First-principles data

| compound | space group | system | theory | computed band-gap energy [eV] |
|---|---|---|---|---|
| Mo₂InC | P6₃/mmc, #194 | - | PBEsol+DMFT | 0.00 |
| ordered Ba₀.₅Sr₀.₂₅Ca₀.₂₅Se₀.₇₅S₀.₂₅ | C2/m, #12 | C2/m ordering, 42% unlike pairs | DFT-PBEsol | 1.80 |
| Hf5Fe4Au | P4/mmm | - | WC | 0.00 |
| LaRuIrAsP | C222, #21 | - | HISS | 0.00 |